Simulation summary

Crystal & System & Theory & Remark & Result \\
\hline
CH$_3$C(CH$_3$)N adsorbate on Mo(110) & - & RPBE//rev-vdW-DF2 & the same calculation in rev-vdW-DF2 missed its lab check & formation energy referenced to gas-phase CH$_4$, NH$_3$ and H$_2$ 2.14 eV \\
cyclo[C(CH(CH2)2)CCHC(CH3)(O)CCH] adsorbed on Ru(10-15) & - & r2SCAN+rVV10//rev-vdW-DF2 & the same calculation in rev-vdW-DF2 missed its lab check & formation energy referenced to gas-phase CH$_4$, H$_2$O and H$_2$ 9.35 eV \\
SiFCH$_3$ adsorbate on Ir(111) & - & r2SCAN+rVV10//rev-vdW-DF2 & the same calculation in rev-vdW-DF2 missed its lab check & formation energy referenced to gas-phase CH$_4$, SiH$_4$, HF and H$_2$ -3.22 eV \\
substitutional fluorine impurity (F_O) in amorphous InGaZnO$_4$ & original site bonds O–Ga 1.84 Å, O–Zn 1.96 Å, O–In 2.19 Å, E$_F$ = E$_{CBM}$, chemical potentials from ½F$_2$ and ½O$_2$ & DFT (r2SCAN) & a learned potential made the glass; not checked against measurements; one site in one model & energy of formation for charge state +1 -1.22 eV \\